Relaxed structures from a DFT study of an adlayer of acac on Al-terminated Ni2Al3(10-11)

They can include metastable forms and reference structures, such as a clean host or a free molecule. Learned potentials proposed many of the starting structures, and made any amorphous part.

A slab (Al96C25H35Ni48O10), relaxed in rev-vdW-DF2 with the first 80 atoms held:
214
Lattice="14.4624 0 0 -5.5086 13.3723 0 0 0 27.5" pbc="T T F"
Al 3.022 0.398 6
Al 11.372 2.069 6
Al 5.26 3.741 6
Al -0.852 5.412 6
Al 7.498 7.084 6
Al 1.386 8.755 6
Al 9.737 10.427 6
Al 3.625 12.099 6
Al 5.679 1.039 6.108
Al 8.526 1.554 6.054
Al -0.432 2.711 6.108
Al 2.414 3.226 6.054
Al 7.918 4.382 6.108
Al 10.764 4.897 6.054
Al 1.806 6.054 6.108
Al 4.652 6.569 6.054
Al 10.156 7.725 6.108
Al -1.46 8.24 6.054
Al 4.044 9.397 6.108
Al 6.891 9.912 6.054
Al -2.068 11.068 6.108
Al 0.779 11.583 6.054
Al 6.283 12.74 6.108
Al -5.333 13.255 6.054
Ni 1.365 1.507 7.418
Ni 9.716 3.178 7.418
Ni 3.604 4.85 7.418
Ni -2.508 6.521 7.418
Ni 5.842 8.193 7.418
Ni -0.27 9.864 7.418
Ni 8.081 11.536 7.418
Ni 1.969 13.207 7.418
Ni 10.133 0.478 7.528
Ni 4.022 2.149 7.528
Ni 12.372 3.821 7.528
Ni 6.26 5.492 7.528
Ni 0.148 7.164 7.528
Ni 8.498 8.835 7.528
Ni 2.386 10.507 7.528
Ni -3.725 12.178 7.528
Al 5.819 0.945 8.839
Al -0.292 2.617 8.839
Al 8.058 4.288 8.839
Al 1.946 5.96 8.839
Al 10.296 7.631 8.839
Al 4.184 9.303 8.839
Al -1.928 10.974 8.839
Al 6.423 12.646 8.839
Al 2.973 0.43 8.892
Al 8.477 1.587 8.946
Al 11.324 2.102 8.892
Al 2.365 3.258 8.946
Al 5.212 3.773 8.892
Al 10.716 4.929 8.946
Al -0.9 5.445 8.892
Al 4.604 6.601 8.946
Al 7.45 7.116 8.892
Al -1.508 8.273 8.946
Al 1.338 8.788 8.892
Al 6.843 9.944 8.946
Al 9.689 10.459 8.892
Al 0.73 11.616 8.946
Al 3.577 12.131 8.892
Al -5.381 13.287 8.946
Ni 10.275 0.383 10.257
Ni 4.163 2.054 10.257
Ni 12.514 3.726 10.257
Ni 6.402 5.397 10.257
Ni 0.29 7.069 10.257
Ni 8.64 8.74 10.257
Ni 2.529 10.412 10.257
Ni -3.583 12.083 10.257
Ni 12.932 1.025 10.366
Ni 6.82 2.696 10.366
Ni 0.708 4.368 10.366
Ni 9.058 6.04 10.366
Ni 2.946 7.711 10.366
Ni -3.166 9.383 10.366
Ni 5.185 11.054 10.366
Ni -0.927 12.726 10.366
Al 8.619 1.49 11.639
Al 11.291 2.148 11.71
Al 2.469 3.132 11.709
Al 5.149 3.792 11.723
Al 8.036 4.311 11.702
Al 10.879 4.859 11.663
Al 1.912 5.966 11.712
Al 4.75 6.517 11.666
Al 10.235 7.66 11.744
Al -1.356 8.196 11.678
Al 4.151 9.341 11.74
Al 6.979 9.865 11.689
Al 0.86 11.523 11.713
Al 3.499 12.163 11.717
Al 6.395 12.658 11.718
Al -5.234 13.205 11.687
Al 2.941 0.461 11.829
Al 5.747 0.981 11.761
Al -0.351 2.636 11.775
Al -0.956 5.48 11.784
Al 7.416 7.152 11.766
Al 1.304 8.837 11.774
Al 9.614 10.497 11.753
Al -1.938 11.014 11.751
Ni -3.065 9.312 12.987
Ni 13.074 0.888 13.143
Ni 7.019 2.601 13.083
Ni 9.222 5.914 13.12
Ni 3.075 7.623 13.112
Ni 9.69 3.228 13.176
Ni 0.793 4.271 13.197
Ni 3.543 4.869 13.206
Ni 5.33 10.953 13.213
Ni 8.003 11.637 13.239
Ni 1.841 13.289 13.219
Ni 1.252 1.539 13.316
Ni -2.59 6.627 13.256
Ni 5.811 8.235 13.264
Ni -0.312 9.915 13.251
Ni -0.742 12.624 13.269
Al 11.293 1.932 14.315
Al 5.445 3.946 14.329
Al 3.649 12.227 14.341
Al 8.679 1.472 14.434
Al 7.393 6.863 14.437
Al 9.889 10.75 14.399
Al 2.851 0.076 14.538
Al 8.031 4.298 14.489
Al 10.877 4.872 14.493
Al -0.68 5.785 14.506
Al 1.939 5.992 14.483
Al 4.719 6.5 14.5
Al 1.159 8.465 14.482
Al 4.119 9.28 14.511
Al 7.098 9.879 14.543
Al 2.445 3.154 14.599
Al -1.541 8.316 14.607
Al -2.014 10.863 14.649
Al 6.318 12.686 14.582
Al 5.764 1.009 14.675
Al -0.401 2.697 14.687
Al 10.204 7.714 14.651
Al 0.873 11.459 14.74
Al -5.357 13.268 14.731
O 4.958 2.539 15.373
O 12.364 2.833 15.511
O 8.532 7.776 15.539
O 2.604 11.268 15.506
O -2.271 9.432 15.969
C 3.67 2.483 16.096
C 11.889 4.104 16.113
C 8.286 9.135 16.105
C 3.066 9.982 16.097
C 9.691 9.803 16.186
C -3.616 8.798 16.284
O 5.679 0.307 16.443
C 3.414 1.005 16.426
O 0.362 3.231 16.354
O 0.21 10.906 16.435
O 6.212 12.678 16.406
C -1.353 4.895 16.525
C 1.822 9.167 16.453
O 0.046 0.054 16.568
C -0.12 4.333 16.887
C 4.508 0.281 16.991
H 2.488 0.895 16.996
H 2.098 8.266 17.017
C 0.681 9.833 16.98
H 9.688 10.545 17.015
H 10.163 3.172 17.056
H 4.035 4.362 17.144
H -1.615 5.799 17.084
H 4.759 10.871 17.137
H 9.656 0.661 17.236
C 11.047 3.769 17.338
H 6.609 8.446 17.308
C 3.867 3.294 17.371
H 1.759 5.277 17.353
C 7.566 8.982 17.434
C 3.856 10.285 17.361
C 6.147 13.364 17.504
C 11.001 8.142 17.642
H -2.563 7.504 17.691
C 14.118 0.38 17.752
H 10.686 4.698 17.807
C 0.794 5.049 17.836
H 4.177 9.34 17.827
H 7.344 9.98 17.846
H 4.746 2.926 17.934
H 10.127 7.508 17.856
H 2.98 3.217 18.015
H -1.921 12.018 18.027
C 10.289 0.263 18.052
H 11.637 3.203 18.082
H -1.112 9.584 18.137
H 3.234 10.835 18.093
C 12.785 0.449 18.179
H 0.346 5.978 18.209
H 0.015 8.187 18.192
H 8.172 8.431 18.176
C -0.061 9.283 18.159
C -1.176 12.809 18.218
H 1.234 1.659 18.43
H 4.299 12.705 18.384
H -3.385 8.894 18.454
H -0.229 12.339 18.503
C 0.727 0.733 18.747
H 1.008 4.391 18.695
H -4.028 13.305 18.78
H 10.311 0.975 18.885
H 3.951 0.059 19.043
H 0.413 9.668 19.08
H 12.617 0.88 19.166
H 0.316 0.878 19.753

A slab (Al96C25H35Ni48O10), relaxed in rev-vdW-DF2 with the first 80 atoms held:
214
Lattice="14.4624 0 0 -5.5086 13.3723 0 0 0 27.5" pbc="T T F"
Al 3.022 0.398 6
Al 11.372 2.069 6
Al 5.26 3.741 6
Al -0.852 5.412 6
Al 7.498 7.084 6
Al 1.386 8.755 6
Al 9.737 10.427 6
Al 3.625 12.099 6
Al 5.679 1.039 6.108
Al 8.526 1.554 6.054
Al -0.432 2.711 6.108
Al 2.414 3.226 6.054
Al 7.918 4.382 6.108
Al 10.764 4.897 6.054
Al 1.806 6.054 6.108
Al 4.652 6.569 6.054
Al 10.156 7.725 6.108
Al -1.46 8.24 6.054
Al 4.044 9.397 6.108
Al 6.891 9.912 6.054
Al -2.068 11.068 6.108
Al 0.779 11.583 6.054
Al 6.283 12.74 6.108
Al -5.333 13.255 6.054
Ni 1.365 1.507 7.418
Ni 9.716 3.178 7.418
Ni 3.604 4.85 7.418
Ni -2.508 6.521 7.418
Ni 5.842 8.193 7.418
Ni -0.27 9.864 7.418
Ni 8.081 11.536 7.418
Ni 1.969 13.207 7.418
Ni 10.133 0.478 7.528
Ni 4.022 2.149 7.528
Ni 12.372 3.821 7.528
Ni 6.26 5.492 7.528
Ni 0.148 7.164 7.528
Ni 8.498 8.835 7.528
Ni 2.386 10.507 7.528
Ni -3.725 12.178 7.528
Al 5.819 0.945 8.839
Al -0.292 2.617 8.839
Al 8.058 4.288 8.839
Al 1.946 5.96 8.839
Al 10.296 7.631 8.839
Al 4.184 9.303 8.839
Al -1.928 10.974 8.839
Al 6.423 12.646 8.839
Al 2.973 0.43 8.892
Al 8.477 1.587 8.946
Al 11.324 2.102 8.892
Al 2.365 3.258 8.946
Al 5.212 3.773 8.892
Al 10.716 4.929 8.946
Al -0.9 5.445 8.892
Al 4.604 6.601 8.946
Al 7.45 7.116 8.892
Al -1.508 8.273 8.946
Al 1.338 8.788 8.892
Al 6.843 9.944 8.946
Al 9.689 10.459 8.892
Al 0.73 11.616 8.946
Al 3.577 12.131 8.892
Al -5.381 13.287 8.946
Ni 10.275 0.383 10.257
Ni 4.163 2.054 10.257
Ni 12.514 3.726 10.257
Ni 6.402 5.397 10.257
Ni 0.29 7.069 10.257
Ni 8.64 8.74 10.257
Ni 2.529 10.412 10.257
Ni -3.583 12.083 10.257
Ni 12.932 1.025 10.366
Ni 6.82 2.696 10.366
Ni 0.708 4.368 10.366
Ni 9.058 6.04 10.366
Ni 2.946 7.711 10.366
Ni -3.166 9.383 10.366
Ni 5.185 11.054 10.366
Ni -0.927 12.726 10.366
Al 8.601 1.479 11.669
Al 11.264 2.16 11.732
Al 2.488 3.134 11.672
Al 5.147 3.795 11.716
Al 8.039 4.303 11.709
Al 10.854 4.837 11.685
Al 1.923 5.983 11.704
Al 4.754 6.525 11.666
Al 7.415 7.156 11.744
Al -1.355 8.179 11.697
Al 4.156 9.34 11.738
Al 6.985 9.871 11.67
Al 0.867 11.542 11.732
Al 6.369 12.668 11.725
Al -5.238 13.208 11.664
Al 2.946 0.456 11.843
Al 5.748 0.98 11.781
Al -0.344 2.667 11.755
Al -0.955 5.477 11.785
Al 10.227 7.643 11.779
Al 1.311 8.838 11.783
Al 9.628 10.486 11.753
Al -1.93 11 11.759
Al 3.503 12.148 11.767
Ni 13.032 0.958 12.986
Ni -3.047 9.288 13.001
Ni 6.989 2.619 13.118
Ni 0.873 4.284 13.114
Ni 9.607 3.189 13.202
Ni 3.542 4.893 13.186
Ni 9.219 5.883 13.17
Ni 3.093 7.626 13.153
Ni 5.82 8.26 13.24
Ni 5.356 10.952 13.192
Ni 8.01 11.629 13.173
Ni 1.242 1.539 13.27
Ni -2.606 6.573 13.315
Ni -0.284 9.908 13.277
Ni -0.773 12.619 13.299
Ni 1.837 13.313 13.264
Al 5.385 3.916 14.318
Al 11.154 1.817 14.364
Al 7.415 6.941 14.39
Al 9.902 10.784 14.391
Al 3.789 12.346 14.385
Al 2.456 3.155 14.503
Al 10.871 4.708 14.546
Al -0.726 5.622 14.468
Al 1.897 5.986 14.489
Al 4.775 6.485 14.484
Al 1.233 8.517 14.513
Al 4.159 9.326 14.511
Al 7.111 9.913 14.53
Al 2.755 0.04 14.576
Al 8.526 1.524 14.628
Al 8.011 4.326 14.578
Al -1.49 8.26 14.63
Al 6.448 12.745 14.628
Al -5.449 13.287 14.626
Al 5.683 1.009 14.703
Al -0.403 2.631 14.674
Al 10.221 7.657 14.723
Al -1.992 10.836 14.655
Al 0.938 11.497 14.761
O 4.89 2.553 15.432
O -1.107 4.153 15.523
O 2.683 11.337 15.489
O 8.528 7.795 15.565
O 13.18 0.103 15.953
O -2.252 9.422 15.953
C 3.561 2.518 16.096
C 12.008 3.852 16.102
C 8.297 9.174 16.094
C 3.17 10.078 16.111
C 11.919 2.3 16.178
C 9.706 9.835 16.171
C 13.272 1.591 16.299
C -3.61 8.824 16.303
O 8.378 1.557 16.429
O 8.189 4.352 16.385
O 5.526 0.286 16.462
C 3.284 1.063 16.477
C 1.954 9.235 16.481
O 0.295 10.925 16.462
C 4.347 0.277 17.001
H 11.21 2.026 16.988
H 2.25 8.328 17.026
C 0.784 9.851 16.994
H 9.697 10.582 16.994
H 2.36 0.985 17.065
H 3.869 4.444 17.06
H 4.815 11.106 17.103
C 3.653 3.398 17.336
H 12.034 5.642 17.328
H 6.621 8.528 17.322
C 11.891 4.556 17.44
C 7.574 9.075 17.426
C 3.965 10.449 17.356
C 7.79 4.187 17.602
H 0.355 1.006 17.717
C -0.554 1.629 17.674
C 8.089 1.709 17.669
C 11.014 8.256 17.7
H 6.506 5.868 17.771
H -2.547 7.63 17.788
H 4.373 9.543 17.829
H 7.343 10.09 17.789
H -1.948 11.817 17.784
H -0.273 2.66 17.94
H 2.694 3.385 17.879
H 10.885 4.389 17.858
H 4.451 3.045 18.016
H 10.147 7.629 17.959
H 2.011 13.065 18.025
H 0.116 8.137 18.107
C 0.027 9.234 18.13
H -1.027 9.523 18.105
H 3.33 10.97 18.095
C -1.402 12.706 18.144
C 7.755 2.946 18.245
H 12.631 4.182 18.171
H 8.182 8.572 18.199
C 7.367 5.435 18.313
H 8.171 6.184 18.259
H 13.21 1.253 18.448
H 9.178 0.088 18.516
C 8.141 0.465 18.504
H -3.379 9.063 18.457
H -0.45 12.362 18.564
H -2.018 13.187 18.918
H 0.48 9.576 19.078
H 7.472 2.941 19.297
H 7.089 5.257 19.359
H 7.809 0.636 19.535

A slab (Al96C30H42Ni48O12), relaxed in rev-vdW-DF2 with the first 80 atoms held:
228
Lattice="14.4624 0 0 -5.5086 13.3723 0 0 0 27.5" pbc="T T F"
Al 3.022 0.398 6
Al 11.372 2.069 6
Al 5.26 3.741 6
Al -0.852 5.412 6
Al 7.498 7.084 6
Al 1.386 8.755 6
Al 9.737 10.427 6
Al 3.625 12.099 6
Al 5.679 1.039 6.108
Al 8.526 1.554 6.054
Al -0.432 2.711 6.108
Al 2.414 3.226 6.054
Al 7.918 4.382 6.108
Al 10.764 4.897 6.054
Al 1.806 6.054 6.108
Al 4.652 6.569 6.054
Al 10.156 7.725 6.108
Al -1.46 8.24 6.054
Al 4.044 9.397 6.108
Al 6.891 9.912 6.054
Al -2.068 11.068 6.108
Al 0.779 11.583 6.054
Al 6.283 12.74 6.108
Al -5.333 13.255 6.054
Ni 1.365 1.507 7.418
Ni 9.716 3.178 7.418
Ni 3.604 4.85 7.418
Ni -2.508 6.521 7.418
Ni 5.842 8.193 7.418
Ni -0.27 9.864 7.418
Ni 8.081 11.536 7.418
Ni 1.969 13.207 7.418
Ni 10.133 0.478 7.528
Ni 4.022 2.149 7.528
Ni 12.372 3.821 7.528
Ni 6.26 5.492 7.528
Ni 0.148 7.164 7.528
Ni 8.498 8.835 7.528
Ni 2.386 10.507 7.528
Ni -3.725 12.178 7.528
Al 5.819 0.945 8.839
Al -0.292 2.617 8.839
Al 8.058 4.288 8.839
Al 1.946 5.96 8.839
Al 10.296 7.631 8.839
Al 4.184 9.303 8.839
Al -1.928 10.974 8.839
Al 6.423 12.646 8.839
Al 2.973 0.43 8.892
Al 8.477 1.587 8.946
Al 11.324 2.102 8.892
Al 2.365 3.258 8.946
Al 5.212 3.773 8.892
Al 10.716 4.929 8.946
Al -0.9 5.445 8.892
Al 4.604 6.601 8.946
Al 7.45 7.116 8.892
Al -1.508 8.273 8.946
Al 1.338 8.788 8.892
Al 6.843 9.944 8.946
Al 9.689 10.459 8.892
Al 0.73 11.616 8.946
Al 3.577 12.131 8.892
Al -5.381 13.287 8.946
Ni 10.275 0.383 10.257
Ni 4.163 2.054 10.257
Ni 12.514 3.726 10.257
Ni 6.402 5.397 10.257
Ni 0.29 7.069 10.257
Ni 8.64 8.74 10.257
Ni 2.529 10.412 10.257
Ni -3.583 12.083 10.257
Ni 12.932 1.025 10.366
Ni 6.82 2.696 10.366
Ni 0.708 4.368 10.366
Ni 9.058 6.04 10.366
Ni 2.946 7.711 10.366
Ni -3.166 9.383 10.366
Ni 5.185 11.054 10.366
Ni -0.927 12.726 10.366
Al 8.629 1.487 11.68
Al 11.284 2.151 11.731
Al 2.463 3.133 11.697
Al 5.141 3.787 11.704
Al 8.045 4.3 11.706
Al 10.861 4.842 11.679
Al 1.908 5.971 11.708
Al 4.75 6.518 11.661
Al 7.409 7.162 11.738
Al -1.355 8.194 11.681
Al 4.151 9.342 11.73
Al 6.982 9.878 11.675
Al -1.935 11.009 11.746
Al 0.871 11.538 11.719
Al 3.499 12.163 11.723
Al 6.391 12.664 11.716
Al -5.236 13.209 11.681
Al 2.942 0.468 11.812
Al 5.763 0.983 11.766
Al -0.358 2.636 11.769
Al -0.966 5.478 11.782
Al 10.228 7.654 11.754
Al 1.308 8.84 11.773
Al 9.616 10.497 11.75
Ni -3.064 9.309 12.985
Ni 13.066 0.889 13.143
Ni 7.036 2.606 13.12
Ni 9.206 5.91 13.142
Ni 3.089 7.617 13.116
Ni 9.644 3.207 13.228
Ni 0.789 4.277 13.183
Ni 3.534 4.871 13.178
Ni 5.81 8.257 13.232
Ni 5.333 10.956 13.194
Ni 8.009 11.648 13.22
Ni -0.751 12.62 13.248
Ni 1.855 13.313 13.25
Ni 1.242 1.543 13.297
Ni -2.595 6.62 13.266
Ni -0.3 9.921 13.252
Al 11.249 1.903 14.339
Al 5.409 3.919 14.288
Al 3.671 12.258 14.338
Al 7.404 6.943 14.385
Al 9.898 10.774 14.387
Al 2.827 0.065 14.493
Al 10.871 4.85 14.505
Al -0.677 5.785 14.503
Al 1.947 5.991 14.476
Al 4.763 6.479 14.485
Al 1.169 8.464 14.476
Al 4.13 9.286 14.492
Al 7.105 9.891 14.515
Al 5.715 1.003 14.65
Al 2.441 3.166 14.573
Al 8.025 4.33 14.558
Al -1.534 8.315 14.602
Al -2.004 10.863 14.639
Al 6.316 12.677 14.584
Al 8.591 1.501 14.676
Al -0.398 2.704 14.673
Al 10.197 7.705 14.667
Al 0.899 11.477 14.743
Al -5.364 13.283 14.74
O 4.95 2.539 15.387
O 12.378 2.834 15.48
O 2.634 11.271 15.51
O 8.519 7.801 15.562
O -2.267 9.435 15.961
C 3.642 2.492 16.078
C 11.903 4.087 16.119
C 8.29 9.181 16.093
C 3.096 9.979 16.086
C 9.703 9.832 16.174
O 0.373 3.244 16.342
C -3.617 8.816 16.279
O 5.565 0.231 16.384
C 3.343 1.027 16.387
O 8.152 4.44 16.364
C 1.86 9.157 16.445
O 0.242 10.885 16.43
O 6.498 12.567 16.404
O 8.197 1.571 16.479
C -1.344 4.898 16.51
O 0.231 0.117 16.59
C 4.384 0.221 16.916
H 2.393 0.921 16.91
C -0.109 4.342 16.876
H 2.14 8.251 16.999
C 0.713 9.808 16.968
H 9.706 10.575 17.003
H 10.267 3.052 17.106
H 4.037 4.349 17.148
H -1.615 5.8 17.069
H 4.811 10.834 17.113
H 6.608 8.564 17.331
C 3.898 10.265 17.345
H 4.249 13.308 17.315
C 3.822 3.287 17.365
C 11.122 3.693 17.366
H 1.767 5.288 17.362
C 7.566 9.104 17.425
C 6.368 13.207 17.521
C 7.663 4.306 17.553
C 10.994 8.171 17.644
C 7.727 1.798 17.655
H 6.493 6.072 17.658
H -2.586 7.512 17.696
C 14.283 0.426 17.773
C 0.796 5.061 17.833
H 4.206 9.314 17.807
H 7.344 10.128 17.767
H -2.191 11.972 17.84
H 10.726 4.592 17.866
H 10.107 7.558 17.867
H 4.667 2.883 17.954
H 2.912 3.241 17.977
H 1.987 13.051 17.987
H 11.776 3.152 18.075
C -0.04 9.241 18.133
H -1.094 9.533 18.1
H 3.297 10.83 18.083
C -1.374 12.674 18.078
C 5.002 13.333 18.112
C 12.956 0.373 18.209
C 7.468 3.076 18.179
C 7.294 5.582 18.242
H 0.343 5.992 18.196
H 8.148 6.275 18.228
H 0.044 8.145 18.154
H 8.171 8.611 18.208
H -0.479 12.098 18.325
H 1.332 1.812 18.406
H -3.374 8.929 18.449
C 7.454 0.615 18.554
H 10.421 0.896 18.681
H 0.997 4.407 18.699
C 0.848 0.892 18.768
H 4.799 12.494 18.798
H 1.628 0.128 18.89
H -1.693 13.27 18.95
H 6.46 0.715 19.013
H 0.419 9.618 19.064
H 12.748 0.782 19.198
H 7.068 3.105 19.193
H 6.953 5.427 19.273
H 8.185 0.585 19.378
H 0.393 1.089 19.746

A slab (Al96C30H42Ni48O12), relaxed in rev-vdW-DF2 with the first 80 atoms held:
228
Lattice="14.4624 0 0 -5.5086 13.3723 0 0 0 27.5" pbc="T T F"
Al 3.022 0.398 6
Al 11.372 2.069 6
Al 5.26 3.741 6
Al -0.852 5.412 6
Al 7.498 7.084 6
Al 1.386 8.755 6
Al 9.737 10.427 6
Al 3.625 12.099 6
Al 5.679 1.039 6.108
Al 8.526 1.554 6.054
Al -0.432 2.711 6.108
Al 2.414 3.226 6.054
Al 7.918 4.382 6.108
Al 10.764 4.897 6.054
Al 1.806 6.054 6.108
Al 4.652 6.569 6.054
Al 10.156 7.725 6.108
Al -1.46 8.24 6.054
Al 4.044 9.397 6.108
Al 6.891 9.912 6.054
Al -2.068 11.068 6.108
Al 0.779 11.583 6.054
Al 6.283 12.74 6.108
Al -5.333 13.255 6.054
Ni 1.365 1.507 7.418
Ni 9.716 3.178 7.418
Ni 3.604 4.85 7.418
Ni -2.508 6.521 7.418
Ni 5.842 8.193 7.418
Ni -0.27 9.864 7.418
Ni 8.081 11.536 7.418
Ni 1.969 13.207 7.418
Ni 10.133 0.478 7.528
Ni 4.022 2.149 7.528
Ni 12.372 3.821 7.528
Ni 6.26 5.492 7.528
Ni 0.148 7.164 7.528
Ni 8.498 8.835 7.528
Ni 2.386 10.507 7.528
Ni -3.725 12.178 7.528
Al 5.819 0.945 8.839
Al -0.292 2.617 8.839
Al 8.058 4.288 8.839
Al 1.946 5.96 8.839
Al 10.296 7.631 8.839
Al 4.184 9.303 8.839
Al -1.928 10.974 8.839
Al 6.423 12.646 8.839
Al 2.973 0.43 8.892
Al 8.477 1.587 8.946
Al 11.324 2.102 8.892
Al 2.365 3.258 8.946
Al 5.212 3.773 8.892
Al 10.716 4.929 8.946
Al -0.9 5.445 8.892
Al 4.604 6.601 8.946
Al 7.45 7.116 8.892
Al -1.508 8.273 8.946
Al 1.338 8.788 8.892
Al 6.843 9.944 8.946
Al 9.689 10.459 8.892
Al 0.73 11.616 8.946
Al 3.577 12.131 8.892
Al -5.381 13.287 8.946
Ni 10.275 0.383 10.257
Ni 4.163 2.054 10.257
Ni 12.514 3.726 10.257
Ni 6.402 5.397 10.257
Ni 0.29 7.069 10.257
Ni 8.64 8.74 10.257
Ni 2.529 10.412 10.257
Ni -3.583 12.083 10.257
Ni 12.932 1.025 10.366
Ni 6.82 2.696 10.366
Ni 0.708 4.368 10.366
Ni 9.058 6.04 10.366
Ni 2.946 7.711 10.366
Ni -3.166 9.383 10.366
Ni 5.185 11.054 10.366
Ni -0.927 12.726 10.366
Al 8.606 1.479 11.667
Al 11.268 2.153 11.735
Al -0.336 2.667 11.741
Al 2.506 3.166 11.681
Al 5.15 3.802 11.734
Al 8.041 4.294 11.704
Al 10.847 4.832 11.665
Al 1.939 5.978 11.714
Al 4.757 6.509 11.707
Al -1.352 8.184 11.688
Al 4.15 9.305 11.735
Al 6.969 9.841 11.665
Al 9.627 10.49 11.748
Al 0.867 11.538 11.718
Al 3.498 12.155 11.73
Al 6.38 12.68 11.707
Al -5.239 13.235 11.657
Al 2.949 0.472 11.822
Al 5.753 0.986 11.771
Al -0.967 5.477 11.75
Al 7.405 7.146 11.752
Al 10.217 7.65 11.767
Al 1.321 8.838 11.778
Al -1.934 11 11.754
Ni -3.048 9.283 12.999
Ni 13.03 1.003 13.118
Ni 7.001 2.619 13.125
Ni 0.872 4.292 13.136
Ni 9.203 5.888 13.147
Ni 5.332 10.939 13.126
Ni 1.27 1.576 13.245
Ni 9.625 3.162 13.204
Ni 3.553 4.937 13.243
Ni 3.105 7.583 13.217
Ni -0.283 9.909 13.247
Ni 8.013 11.622 13.177
Ni 1.843 13.323 13.247
Ni -2.624 6.595 13.268
Ni 5.787 8.214 13.286
Ni -0.764 12.614 13.269
Al 5.385 3.945 14.338
Al 3.732 12.318 14.343
Al 11.17 1.801 14.421
Al -0.765 5.635 14.395
Al 7.398 6.918 14.402
Al 9.931 10.785 14.377
Al 2.79 0.033 14.538
Al 2.495 3.168 14.518
Al 10.849 4.756 14.464
Al 1.225 8.524 14.479
Al 4.141 9.339 14.493
Al 7.09 9.873 14.488
Al 6.331 12.655 14.471
Al -5.363 13.286 14.508
Al -0.385 2.721 14.632
Al 8.01 4.329 14.558
Al 1.878 5.957 14.576
Al -1.466 8.244 14.616
Al -1.969 10.824 14.641
Al 5.691 0.975 14.688
Al 8.521 1.52 14.659
Al 10.233 7.666 14.718
Al 0.913 11.486 14.726
Al 4.71 6.534 14.809
O 4.888 2.502 15.371
O -1.175 4.193 15.52
O 2.648 11.345 15.466
O 8.54 7.804 15.55
O -2.235 9.414 15.942
C 8.318 9.196 16.042
C 3.591 2.464 16.097
C 11.916 4.06 16.08
C 9.726 9.849 16.146
C 3.145 10.091 16.083
O -0.537 1.73 16.265
O 8.405 4.023 16.312
C -3.596 8.837 16.307
C 3.274 1.001 16.425
O 1.908 5.647 16.351
O 0.266 10.935 16.433
O 5.519 0.263 16.463
O 8.425 1.263 16.474
C 11.703 2.611 16.467
C 1.932 9.248 16.459
O 4.58 6.832 16.679
C 12.721 1.707 16.805
C 4.336 0.231 16.984
H 2.334 0.931 16.994
H 10.765 2.463 17.017
H 2.228 8.355 17.021
C 0.766 9.87 16.973
H 9.706 10.594 16.971
H 4.104 4.289 17.147
H -2.395 5.965 17.088
H 4.746 11.194 17.052
H 6.571 8.675 17.188
C 11.784 4.928 17.32
C 7.554 9.142 17.347
C 3.947 10.478 17.317
H 7.352 12.994 17.318
C 3.819 3.253 17.375
C 7.98 3.98 17.535
H 6.783 5.709 17.523
C 1.872 5.785 17.63
C 12.468 0.563 17.741
C 8.109 1.5 17.699
H 10.734 4.937 17.652
C 11.005 8.353 17.739
H 4.429 9.59 17.745
H 7.383 10.167 17.715
C 4.161 6.803 17.907
H -2.556 7.745 17.898
H -2.072 11.866 17.855
H 11.401 0.447 17.968
H 4.633 2.796 17.971
H 2.905 3.276 17.989
H 0.431 4.247 17.982
H -0.224 5.879 17.974
H 10.133 7.742 18.021
C 7.599 5.288 18.138
H 8.434 6.003 18.061
H 8.095 8.585 18.136
C 0.029 9.286 18.14
H -1.04 9.513 18.083
H 3.307 10.937 18.092
H 1.899 12.903 18.084
C 7.866 2.779 18.233
H 12.403 4.558 18.158
H 0.187 8.201 18.203
C -1.411 12.698 18.156
C 0.638 5.28 18.308
C 2.913 6.351 18.363
H -3.413 9.211 18.441
H -0.471 12.271 18.52
C 8.027 0.291 18.583
H 6.094 7.486 18.637
H 13.015 0.75 18.682
H 3.526 13.231 18.706
C 5.083 7.302 18.999
H -1.923 13.25 18.959
H 0.444 9.727 19.065
H 7.273 5.2 19.181
H 7.563 2.831 19.278
H 0.707 5.323 19.402
H 2.765 6.404 19.443
H 4.692 8.24 19.428
H 7.619 0.525 19.574
H 5.123 6.571 19.821
